First-principles data

At the r2SCAN meta-GGA level, a Zn atom (bonded to 4 O; 3.58 Å from the defect) at an O vacancy holding one H (charge -1; as H on metal; the missing O was bonded to 1 Ga and 2 Zn; nearest metals Zn at 1.3 Å, Zn at 2.0 Å, Ga at 2.7 Å, Ga at 3.2 Å and Ga at 3.4 Å) in amorphous Ga-Zn oxide (Ga:Zn = 1:2) (remark: such values missed their lab check; a learned potential made the glass; metals trap two of the electrons, and in HSE06 such forms are almost never as stable as charge +1) shows a ⁶⁷Zn quadrupolar coupling constant C_Q of -19.1 MHz and an EFG tensor asymmetry of 0.74.
According to HSE06 on r²SCAN geometries, a Zn atom (bonded to 5 O; 3.94 Å from the defect) at an O vacancy holding two H (charge +2; as one H on metal and a hydroxyl; the missing O was bonded to 4 Zn; nearest metals Zn at 1.9 Å, Zn at 2.0 Å, Zn at 2.2 Å, Zn at 2.4 Å and Zn at 2.7 Å) in amorphous InZnO_x (In/Zn = 1/5) (remark: such values missed their lab check; a learned potential made the glass) has a ⁶⁷Zn quadrupolar coupling constant C_Q of 10.6 MHz.